Pb2ZrTiO6 (space group Pmm2) (-0.75% biaxial strain in the (100) plane) was studied in SevenNet-0 (machine-learned potential), where its strain energy per atom equals 0.801 meV/atom and its half-trace of the in-plane stress tensor (compression negative) equals -1.259 GPa.

orthorhombic ZnSb (space group Pbca) (-1% uniaxial strain along [100]) was studied in GGA-PBEsol, where its strain energy per atom equals 0.593 meV/atom and its uniaxial stress (+ tensile, − compressive) equals -0.796 GPa.

Within PET-OMat-S (machine-learned potential), a sheet of YCI (+0.75% uniaxial strain along a shortest lattice vector) is found to have a strain energy per atom of 0.352 meV/atom and an in-plane uniaxial stress (+ tensile, − compressive) of 0.660 N/m.

Al2NP (space group R3m, #160) (under uniaxial strain of +0.8% in the [1-100] direction) was studied in GGA-PBEsol, where its strain energy per atom equals 0.247 meV/atom and its uniaxial stress (+ tensile, − compressive) equals 0.792 GPa.

A two-dimensional (2D) nanosheet of W2MoS6 (biaxially strained in plane by -1%) was studied in Stillinger-Weber (force field), where its strain energy per atom equals 2.673 meV/atom and its average in-plane stress σ_2D (+ tensile, − compressive) equals -1.558 N/m.

NiAs-type MnSe (space group P63/mmc) (-1% biaxial strain in the (0001) plane) was studied in PET-OMat-S (machine-learned potential), where its strain energy per atom equals 0.957 meV/atom and its half-trace of the in-plane stress tensor (compression negative) equals -0.763 GPa.

MgZnO2 (space group P3m1) (+3% uniaxial strain along [11-20]) was studied in GGA-PBEsol, where its strain energy per atom equals 3.727 meV/atom and its uniaxial stress (+ tensile, − compressive) equals 3.384 GPa.

Within GGA-PBE, Pb2AlNbO6 (space group P4/mmm) (+1% biaxial strain in the (001) plane) is found to have a strain energy per atom of 2.198 meV/atom and a half-trace of the in-plane stress tensor (compression negative) of 3.011 GPa.

Within PET-OMat-S (machine-learned potential), ordered Si0.5Ge0.5 (space group P-3m1, #164) ((11-20)-plane biaxial strain: +2.4%) is found to have a strain energy per atom of 12.87 meV/atom and a half-trace of the in-plane stress tensor (compression negative) of 3.758 GPa.

Within rigid-ion Morse (force field), tetragonal perovskite barium titanate ((110)-plane biaxial strain: -2.4%) (remark: doubtful) is found to have a strain energy per atom of 16.84 meV/atom and a half-trace of the in-plane stress tensor (compression negative) of -9.088 GPa.

scheelite-type zirconium silicate ((001)-plane biaxial strain: +0.5%) was studied in GGA-PBE, where its strain energy per atom equals 0.620 meV/atom and its half-trace of the in-plane stress tensor (compression negative) equals 2.262 GPa.

KLaTi2O6 (space group Amm2) (-2% biaxial strain in the (001) plane) was studied in PBEsol+U, where its strain energy per atom equals 12.37 meV/atom and its half-trace of the in-plane stress tensor (compression negative) equals -8.252 GPa.

ordered Sn0.75Ge0.25O2 (space group C2/m, #12) ((001)-plane biaxial strain: +3%) was studied in GGA-PBEsol (remark: doubtful), where its strain energy per atom equals 16.61 meV/atom.

Within GGA-PBEsol, In3Ga2AlSb6 (space group Cm) (+0.75% biaxial strain in the (001) plane) is found to have a strain energy per atom of 1.003 meV/atom and a half-trace of the in-plane stress tensor (compression negative) of 0.706 GPa.

Within PET-OMat-S (machine-learned potential), CdInAlO4 (space group Imma) (-2.4% biaxial strain in the (001) plane) is found to have a strain energy per atom of 7.519 meV/atom and a half-trace of the in-plane stress tensor (compression negative) of -4.017 GPa.

Within PBE+D3(BJ), barium tetrafluorostannate (BaSnF4) (space group P4/nmm, #129) (under uniaxial strain of +3% in the [110] direction) is found to have a strain energy per atom of 1.793 meV/atom and a uniaxial stress (+ tensile, − compressive) of 1.113 GPa.

Within GFN1-xTB (tight binding), PtNi7Si8 (space group Cm, #8) (under uniaxial strain of +3% in the [010] direction) (remark: doubtful: it relaxed to a cell whose proportions differ from the given one's by over 8%) is found to have a strain energy per atom of 1.806 meV/atom and a uniaxial stress (+ tensile, − compressive) of 1.074 GPa.

Within GGA-PBEsol, InGa3Sb4 (space group P3m1) (+3% biaxial strain in the (0001) plane, other dimensions held) is found to have a strain energy per atom of 18.26 meV/atom and a half-trace of the in-plane stress tensor (compression negative) of 3.037 GPa.

ordered MoS1.5Te0.5 (space group P3m1, #156) (under uniaxial strain of -0.75% in the [0001] direction) was studied in LDA, where its strain energy per atom equals 0.252 meV/atom and its uniaxial stress (+ tensile, − compressive) equals -0.477 GPa.

Within LDA, wurtzite gallium antimonide (under uniaxial strain of -1.5% in the [11-20] direction) is found to have a strain energy per atom of 1.957 meV/atom and a uniaxial stress (+ tensile, − compressive) of -1.428 GPa.

AgGaSeTe (space group P3m1, #156) (under uniaxial strain of -2.4% in the [0001] direction) was studied in GGA-PBEsol (remark: doubtful), where its strain energy per atom equals 2.464 meV/atom.

ordered CdS0.6Se0.4 (space group Cm, #8) ((001)-plane biaxial strain: -3%) was studied in PET-OMAD-S (machine-learned potential), where its strain energy per atom equals 8.829 meV/atom and its half-trace of the in-plane stress tensor (compression negative) equals -1.851 GPa.

Within PET-MAD-S 1.6+D3(BJ) (machine-learned potential), K2TaNbO6 (space group Pm, #6) ((001)-plane biaxial strain: -1.5%) is found to have a strain energy per atom of 4.553 meV/atom and a half-trace of the in-plane stress tensor (compression negative) of -4.077 GPa.

ThO2 (space group Fm-3m) (+5.4% shear strain between [001] and [110]) was studied in LAK, where its strain energy per atom equals 9.343 meV/atom and its shearing stress equals 3.666 GPa.

Within GGA-PBEsol, ordered Ga0.5Al0.5Sb (space group Pm, #6) (under uniaxial strain of +1.6% in the [010] direction) is found to have a strain energy per atom of 1.753 meV/atom and a uniaxial stress (+ tensile, − compressive) of 1.230 GPa.

Within PET-OMat-S (machine-learned potential), Al3V3N8 (space group P-6) (+2.25% shear strain between [1-100] and [0001]) is found to have a strain energy per atom of 0.840 meV/atom and a shearing stress of 0.957 GPa.

Within GGA-PBEsol, β-tin nitride (biaxially strained by +3% in the (0001) plane, cell otherwise fixed) is found to have a strain energy per atom of 22.20 meV/atom and a half-trace of the in-plane stress tensor (compression negative) of 6.908 GPa.

CdHgZn2Te4 (space group R3m, #160) (biaxially strained by +2.25% in the (0001) plane, cell otherwise fixed) was studied in Stillinger-Weber (force field), where its strain energy per atom equals 11.26 meV/atom and its half-trace of the in-plane stress tensor (compression negative) equals 2.490 GPa.

Within GFN1-xTB (tight binding), NaAg4Br5 (space group C2/m, #12) ((001)-plane biaxial strain: +1.6%) is found to have a strain energy per atom of 1.752 meV/atom and a half-trace of the in-plane stress tensor (compression negative) of 0.703 GPa.

In2Ga2As3Sb (space group R3m, #160) (under uniaxial strain of +0.75% in the [0001] direction) was studied in GFN1-xTB (tight binding), where its strain energy per atom equals 0.358 meV/atom and its uniaxial stress (+ tensile, − compressive) equals 0.585 GPa.

Within MACE-MPA-0 (machine-learned potential), PtCo3GeSi3 (space group Pm, #6) ((001)-plane biaxial strain: +1.2%) is found to have a strain energy per atom of 3.242 meV/atom and a half-trace of the in-plane stress tensor (compression negative) of 3.299 GPa.

Within GGA-PBEsol, ordered Mg0.25Zn0.75O (space group P3m1, #156) (under uniaxial strain of +2% in the [0001] direction) is found to have a strain energy per atom of 1.907 meV/atom and a uniaxial stress (+ tensile, − compressive) of 2.795 GPa.